Formula & System & Method & Reaction entropy at 298 K and 1 bar [J/(mol K)] & Zero-point contribution to the reaction enthalpy [kJ/mol] \\
\hline
the gas-phase ligand exchange Pt(CH3)2(cod) + TiCl4 → Pt(CH3)(cod)Cl + Ti(CH3)Cl3 & cod: 1,5-cyclooctadiene & ωB97X-D3(BJ) & 21.9 & -2.9 \\
the gas-phase abstraction Al(CH3CH(CH3)O)(CH3)2 + Br → Al(CH3CH(CH2)O)(CH3)2 + HBr & - & ωB97X-D3(BJ) & 23.9 & -22.9 \\
gas-phase conversion of Nb(CH3)3Cl2 to Nb(HCOO)(CH3)2Cl2 via protonolysis by HCOOH with release of CH4 & - & ωB97X-D3(BJ) & -41.3 & 4.1 \\
gas-phase conversion of Ti(OH)Cl3 to Ti(OH)2Cl2 via protonolysis by H2O with release of HCl & - & ωB97X-D3(BJ) & -21.8 & -6.8 \\
gas-phase protolysis TiCpCl3 + HCOOH → Ti(HCOO)Cl3 + CpH & - & ωB97X-D3(BJ) & 2.2 & -6.3 \\
protonolysis reaction SnCl4 + CH3CH(CH3)OH → Sn(CH3CH(CH3)O)Cl3 + HCl in the gas phase & - & ωB97X-D3(BJ) & -15.3 & -10.9 \\
gas-phase oxidative addition of H2O to Mo(CH2CHCHCH2)2 to form MoH(CH2CHCHCH2)2(OH) & - & ωB97X-D3(BJ) & -175.6 & 13.9 \\
the gas-phase ligand exchange GaH2F + AlH3 → GaH3 + AlH2F & - & ωB97X-D3(BJ) & -1.0 & 1.3 \\
gas-phase abstraction reaction of Ta(CH3O)5 with OH to give Ta(CH3O)4(HCHO) and H2O & - & ωB97X-D3(BJ) & 12.7 & -4.6 \\
gas-phase conversion of SiF3I to SiF2I2 via protonolysis by HI with release of HF & - & ωB97X-D3(BJ) & 1.1 & 4.6 \\